Computed values

Crystal, Symmetry, Functional, Hole effective mass mh* harmonically averaged over directions [m₀], "E_mix (ref. RbN3 and RbP3, both I4/mcm) [meV atom⁻¹]"
RbPN2, I4/mcm, DFT-LDA, 1.456, 195.3